Computed values

## CrSiSe3 [R-3]
r²SCAN+rVV10 results
enthalpy of formation: -0.7 eV/atom

## hexagonal V2N
r2SCAN meta-GGA results
enthalpy of formation: -1.1 eV/atom
experiment: formation enthalpy = -264.5 kJ/mol (298 K)